{"formula": "Ni2TeS3", "sg": "P-3m1", "xc": "r2SCAN+rVV10", "volume per atom [Å^3/atom]": 17.3}
{"formula": "TiNbO₂", "sg": "#166", "xc": "r2SCAN meta-GGA", "density [g/cm^3]": 6.08, "energy above the lowest-energy combination of other phases [meV/atom]": 55, "cohesive energy per atom [eV per atom]": 6.66, "density of states at the Fermi level [per eV per atom]": 0.42}
{"formula": "ordered Li₃HfZr₂.₅Ti₀.₅Ni₄In₃Pb", "sg": "#160", "xc": "HSE06 hybrid DFT", "calculated minimum direct band gap [eV]": 0.89, "density [g/cm^3]": 8.45, "energy above the lowest-energy combination of other phases [meV/atom]": 32}
{"formula": "KW₂SbO₈", "sg": "#1", "xc": "r2SCAN+rVV10", "density [g/cm^3]": 6.23, "cohesive energy per atom [eV per atom]": 5.77}
{"formula": "CuAu-ordered Ga₀.₅Al₀.₅N", "sg": "#115", "xc": "DD-r2SCANH with spin-orbit coupling", "bandgap difference (lowest direct − fundamental, DD-r2SCANH) [eV]": 0.00}
{"formula": "MgTaVPt₃Ge₃", "sg": "#8", "xc": "Meep, on r2SCAN with the gap of HSE06", "wire-grid polarisation extinction ratio for 365 nm light [dB]": 48.9, "wire-grid transmittance T at λ = 365 nm [%]": 60}
{"formula": "BaSnSeS₂", "sg": "#62", "xc": "HSE06+D3", "magnetization M [μB per atom]": 0.00}
{"formula": "2H-copper scandium oxide", "sg": "#194", "xc": "r2SCAN meta-GGA", "compression modulus [GPa]": 150}
{"formula": "copper monoxide", "sg": "#84", "case": "temperature: 300", "xc": "r2SCAN+U", "remark": "without scattering by spins", "lattice thermal conductivity along the most conductive direction at room temperature (BTE, r2SCAN+U) [W m⁻¹ K⁻¹]": 25.09, "directionally averaged isotopically pure lattice thermal conductivity κ_lat at room temperature from the Boltzmann transport equation with r²SCAN+U [W m⁻¹ K⁻¹]": 25.14, "κph,a (300 K, r2SCAN+U BTE) [W m⁻¹ K⁻¹]": 25.09, "lattice thermal conductivity along the b axis at room temperature (BTE, r2SCAN+U) [W m⁻¹ K⁻¹]": 25.09, "phonon thermal conductivity in the c direction at room temperature from the BTE with r2SCAN+U force constants [W m⁻¹ K⁻¹]": 23.44, "expt.": "CuO (C2/c): thermal conductivity 17.7 W/(m K) (ceramic, 311 K, bulk density 6.76 g/cm3), thermal conductivity 17.7 W/(m K) (ceramic, 310.9 K)"}
{"formula": "disodium ditungstate", "sg": "#5", "xc": "r2SCANh", "calculated bandgap energy [eV]": 4.01}
{"formula": "thulium monosulphide", "sg": "#194", "xc": "r2SCAN meta-GGA", "remark": "4f moments left out", "magnetization M [μB per atom]": 0.00}
{"formula": "ZnSnN2", "sg": "Pmc21", "xc": "r2SCAN+rVV10", "density [g/cm^3]": 6.59, "energy above the lowest-energy combination of other phases [meV/atom]": -103, "cohesive energy per atom [eV per atom]": 3.81}
{"formula": "Sc₂Zr₃Sb₃", "sg": "#193", "xc": "r2SCAN meta-GGA", "density [g/cm^3]": 6.78, "cohesive energy per atom [eV per atom]": 4.90, "density of states at the Fermi level [per eV per atom]": 0.809}
{"formula": "SrCa2PbSe3S", "sg": "P4/mmm", "xc": "r2SCAN meta-GGA", "magnetization M [μB per atom]": 0.00}
{"formula": "TlCuZrTe₃", "sg": "#63", "xc": "r2SCAN meta-GGA", "magnetization M [μB per atom]": 0.00}
{"formula": "Pt₅SbTe₂", "sg": "#139", "case": "(0 0 1)-oriented surface", "xc": "r2SCAN+D4", "WF [eV]": 3.68}